DFT results

Task: estimate the OFR2 result for HfNi6Zn [No. 187].
Answer: net spin moment 0.1 μB per atom

Q: What does DD-r²SCANH give for Na2AuCoO4 [No. 6] (at 6 GPa)?
A: The net spin moment is 0.0 μB per atom.

Q: What does MGGAC give for half-Heusler VCoSb (spins parallel)?
A: The net spin moment is 0.3 μB per atom.
Measurements on VCoSb (C1_b half-Heusler, F-43m) find a saturation moment per atom of 0.06 μB.

Q: What does DFT (r2SCAN) give for AlB2-type PuB2 [P6/mmm] (+2% uniaxial strain along [0001]) (remark: not the ground state)?
A: The net spin moment is 1.5 μB per atom.

Q: What does PBEsol+SOC give for CoNi5 [P4/mmm]?
A: The net spin moment is 0.8 μB per atom.

Task: estimate the DFT (PBEsol) result for Mn6GaGe [No. 123] (+2% biaxial strain in the (100) plane, other dimensions held).
Answer: net spin moment 0.3 μB per atom

Q: What does hybrid DFT (HSE06) give for tetragonal BiFeO3 (-1.5% uniaxial strain along [100])?
A: The net spin moment is 0.0 μB per atom.
In experiments on BiFeO3 (perovskite), the saturation moment per atom is 0.01 μB (in a saturating field, 5 K, weak ferromagnetism of canted antiferromagnet, epitaxial film, SQUID magnetometry).

Task: estimate the DFT (PBEsol) result for Mn3PtNi4 [No. 139].
Answer: net spin moment 0.7 μB per atom